DFT results

Crystal & Space group & System & Theory & Result \\
\hline
(401)-oriented V$_{12}$O$_{29}$ surface & C2/m & top layer O (out of VO), then O, V (out of VO) and O & r²SCAN & O surface-atom displacement along the outward normal, referenced to the slab center 0.14 Å \\
(110)-oriented GaCuTeSe surface & Cc & top layer Cu, then Te and, on the other side, top layer Te, then Ga & r2SCAN+rVV10 & γ$_{avg}$ 0.58 J m⁻²; mean tensile surface stress τ (in-plane average) 0.5 N/m \\